Computed values

Li2BaSrSb2 (P-3m1), (11-20) surface, 9.7 Å film / PBEsol / electron affinity: 2.35 eV
intermetallic MoIr2(100) (Pnma), 4.8 Å film / HSE06 (remark: doubtful: it includes the strain energy of another functional's geometry) / specific surface energy: 3.16 J/m^2
intermetallic FeCo3Ni4(11-20) (R3m), 4.9 Å film / PBEsol / electron work function: 4.51 eV
Ba2GeTe4 (P21/m) / PBEsol / bulk modulus B0: 26 GPa
MnGaAl (Amm2) / r²SCAN (remark: doubtful) / G_VRH: 65.86 GPa / Young's modulus (Voigt–Reuss–Hill average): 160.4 GPa / ν (Hill average): 0.218 / longitudinal sound velocity vl (polycrystalline): 5.944 km/s / isotropic aggregate VS: 3.569 km/s / elastic-constant Debye temperature TD: 464.2 K
SrAuP (I41md), (100) surface, 10.7 Å film / PBEsol / specific surface energy: 0.96 J/m^2
intermetallic Zr4FeAg, film, in (110) orientation,, about 9 Å thick / vdW-DF-cx / near-Fermi-level density of states (DOS, window half-width ≈ 0.2 eV): 0.981 states/eV per atom
intermetallic TiTaW2(110) (F-43m), 9.0 Å film / N12 / near-Fermi-level density of states (DOS, window half-width ≈ 0.2 eV): 1.237 states/eV per atom
indium rhodium bromide InRhBr6 (C2) / r²SCAN+rVV10 (remark: doubtful) / hole conductivity effective mass (directional harmonic mean): 2.083 mₑ
hexagonal Mn3Ga, W-on-Ga substitution, 1 in 6 / r²SCAN (remark: not the ground state; doubtful) / substitution energy E_sub: 1.35 eV
In3Ga3B2As8 (Pm), Pb-on-In substitution (site 2 of 3), 1 in 6 / r²SCAN / calculated highest occupied to lowest unoccupied eigenvalue gap: 0.000 eV
MgCd2SSe2(100) (Immm), 7.8 Å film / r²SCAN / electron affinity: 4.59 eV
In2Po5 (C2/m) / HSE06+D3 / calculated energy gap: 0.75 eV
Ca4Tl4S4BrCl3 (R3m) / r²SCAN+rVV10 / mass density: 4.797 g cm⁻³ / average distance from each atom to its closest neighbor: 2.849 Å / unit-cell edge length a: 8.124 Å / cell length c: 23.48 Å / mean nearest-neighbour (NN) distance of chlorine for a coordination number of 3: 2.801 Å / mean nearest-neighbour (NN) distance of bromine for a coordination number of 3: 2.951 Å
Ba3Ge4 (Immm), (100) surface, 8.5 Å film / PBEsol / near-Fermi-level density of states (DOS, window half-width ≈ 0.2 eV): 0.366 states/eV per atom
strontium ruthenium aluminum oxide SrRuAlO6 (P312) / PBEsol / atomic volume: 12.9 Å³/atom